## Ba2SrSc4O9 (space group R-3m)
hybrid DFT (HSE06) results
remark: doubtful: the cell and its end members may not have kept one structure
excess enthalpy over a mechanical mixture of R-3m Ba3Sc4O9 and R-3m Sr3Sc4O9: 13.16 meV per atom

## BaSr2Sc4O9 (space group R-3m)
SevenNet-0 (machine-learned potential) results
remark: doubtful: the cell and its end members may not have kept one structure
excess enthalpy over a mechanical mixture of R-3m Ba3Sc4O9 and R-3m Sr3Sc4O9: -8.997 meV per atom